Calculated properties

NH2/NH-terminated β-Si3N4(0001) (6.0 NH2/nm², 6.0 NH/nm²), etch step (*N)2(*NH)Sn(NH2) + HCl(g) → (*N)2(*NH)SnCl + NH3(g) (HCl replacing NH2; Sn in place of the reacting Si atom), 1.50 nm² cell / r2SCAN+rVV10 (remark: this method missed its lab check on barriers; a higher saddle may lie on the way; the saddle covers only a later part of the step) / barrier height above the first point on the reaction path: 0.25 eV / transition-state energy relative to the separated reactants: -0.94 eV
NH2- and H-covered AlN(10-10), each outermost Al bearing one NH2 and each outermost N one H, reaction N-AlMe(OiPr)* + N2H4 → N-Al(OiPr)(NHNH2)* + CH4 (co-reactant's ligand exchange; following N-H* + AlMe2(OiPr) → N-AlMe(OiPr)* + CH4; the grafted Al is bonded to one N and one NH2 of the surface), 0.93 nm² cell / rev-vdW-DF2//r2SCAN+rVV10 (remark: r2SCAN+rVV10 missed its lab check on barriers; a higher saddle may lie on the way; a lower path may exist) / transition-state energy relative to the adsorbed state: 1.61 eV / transition-state energy relative to the separated reactants: 1.09 eV / reverse barrier from the adsorbed products: 1.87 eV / energetic span of the reaction path, desorption included (largest rise from any state to a later one): 1.61 eV